{"compound": "amorphous InGaZnO4 of low density (4.75 g/cm³)", "system": "O atom (bonded to 2 In and 2 Zn; 2.98 Å from the defect) at interstitial H (charge +1; as a hydroxyl; nearest metals In at 2.6 Å, In at 2.6 Å, Zn at 2.8 Å, In at 2.8 Å and Zn at 3.0 Å)", "method": "r2SCAN", "remark": "such values missed their lab check; a learned potential made the glass", "nuclear quadrupole coupling constant C_Q of ¹⁷O [MHz]": -1.73, "ηQ": 0.46}